Ti₃O₅ (Cc, monoclinic)
functional: r²SCAN+U
magnetic moment: 0.0 μB per atom

Ti6Co16Si7 (Fm-3m)
functional: r²SCAN
magnetic moment: 0.0 μB per atom

Cs₂BiCu₃F₁₁ (Pm, monoclinic)
functional: r²SCAN+U
remark: the magnetic order is undecided
magnetic moment: 0.0 μB per atom

NiF₃ (C2/c, monoclinic)
functional: r²SCAN+U
magnetic moment: 0.2 μB per atom